Simulation summary

[DFT (r2SCAN)] NaSrVS4 (P21/m): shortest V–S distance = 2.11 Å, shortest Na–S distance = 2.89 Å, shortest Sr–S distance = 3.00 Å
[r2SCAN+rVV10] Y4GeSb2Se (P2/m): shortest Y–Ge distance = 2.90 Å, shortest Y–Se distance = 2.97 Å, shortest Y–Sb distance = 3.03 Å